At the r2SCAN meta-GGA level, Co6GeMn4Si in Amm2, #38 shows a formation energy of -0.29 eV/atom.